Computed values

* O5TiW in Pmc21, +2% biaxial strain in the (001) plane, other dimensions held: GGA-PBE (remark: doubtful) hole mass (harmonic mean over directions) 4.320 m_e
* K2NbO6V in Fm-3m: WC (remark: doubtful) hole mass (harmonic mean over directions) 1.445 m_e
* Cd4MgO5 in I-4m2: r2SCAN meta-GGA hole mass (harmonic mean over directions) 0.368 m_e
* MgO8Sc2Si2 in P-3c1: GGA-PBE (remark: doubtful) hole mass (harmonic mean over directions) 6.401 m_e
* In2N8Si3Zn3 in Pm: GGA-PBEsol hole mass (harmonic mean over directions) 0.774 m_e
* Na2S in P63/mmc, at 8 GPa: DFT-LDA hole mass (harmonic mean over directions) 0.513 m_e
* Ga7InTe8 in P3m1: DFT-LDA (remark: doubtful: the gap is so narrow that the bands may be inverted) hole mass (harmonic mean over directions) 0.073 m_e
* orthorhombic CaCl2 in Pnnm: DFT-LDA hole mass (harmonic mean over directions) 1.043 m_e
* hexagonal diamond Si in P63/mmc, +2.4% uniaxial strain along [0001]: GGA-PBEsol hole mass (harmonic mean over directions) 0.260 m_e, energy relative to the unstrained cell 6.941 meV/atom, uniaxial stress, positive in tension 4.602 GPa [experiment: unstrained Si (phase not stated): hole mass 0.16 m_e (lowest hole mass)]
* C2LiNa in Imm2: GGA-PBE hole mass (harmonic mean over directions) 2.035 m_e
* LiNbS3 in R3c, +1.5% biaxial strain in the (0001) plane: GGA-PBE hole mass (harmonic mean over directions) 0.851 m_e, energy relative to the unstrained cell 2.082 meV/atom, mean in-plane stress, positive in tension 1.296 GPa
* AlLaO8Ta2 in C2, +2% biaxial strain in the (100) plane: r2SCAN meta-GGA (remark: doubtful) hole mass (harmonic mean over directions) 2.984 m_e
* NaMnO2 in P2/c, -1.6% biaxial strain in the (010) plane: GGA-PBEsol (remark: doubtful) hole mass (harmonic mean over directions) 0.824 m_e
* PtS4Sn in C2/m, -1.5% uniaxial strain along [001]: PBE+D3(BJ) (remark: doubtful) hole mass (harmonic mean over directions) 0.982 m_e
* Ge3SnTe4 in Cm, -1.5% biaxial strain in the (001) plane: r2SCAN meta-GGA hole mass (harmonic mean over directions) 0.166 m_e
* Ba2O6TiZr in Amm2: PBE+U (remark: doubtful) hole mass (harmonic mean over directions) 1.198 m_e
* BrClInTl in P4mm, +1% uniaxial strain along [001]: DFT-LDA hole mass (harmonic mean over directions) 0.233 m_e, energy relative to the unstrained cell 0.252 meV/atom, uniaxial stress, positive in tension 0.304 GPa
* HfO6Pb2Ti in I4mm, at 2.5 GPa: r2SCAN meta-GGA hole mass (harmonic mean over directions) 0.523 m_e
* AgI2Rb in P-3m1, on the lattice of RbAgBr2: r2SCAN meta-GGA hole mass (harmonic mean over directions) 0.666 m_e
* YIn3Ga2N6 in P3m1: r2SCAN meta-GGA hole mass (harmonic mean over directions) 1.202 m_e
* BiGeSbTe4, 2D sheet, +1% uniaxial strain in its plane, at right angles to a shortest lattice vector: GGA-PBE hole mass (harmonic mean over directions) 0.609 m_e, energy relative to the unstrained cell 0.508 meV/atom, uniaxial stress, positive in tension 0.796 N/m
* Mg6Se7Zn in R-3m: GGA-PBE hole mass (harmonic mean over directions) 0.670 m_e
* zincblende AlP, +0.8% biaxial strain in the (110) plane: GGA-PBE hole mass (harmonic mean over directions) 0.345 m_e, energy relative to the unstrained cell 1.376 meV/atom, mean in-plane stress, positive in tension 1.367 GPa
* InGaS2 in I222: r2SCAN meta-GGA hole mass (harmonic mean over directions) 0.534 m_e